Simulation summary

transition state of the gas-phase protolysis Ni(CH2CHCH2)Cp + CH3C(O)OH → Ni(CH2CHCH2)(CH3C(O)O) + CpH, on the singlet potential energy surface by ωB97X-D3(BJ) → length of the Ni-C bond being cleaved 2.19 Å, Mayer bond order for the Ni-C bond being cleaved 0.84, length of the H-O bond being cleaved 1.24 Å, Mayer bond order for the H-O bond being cleaved 0.44, Ni···O separation in the nascent bond 1.94 Å, Mayer bond order of the forming Ni-O bond 0.47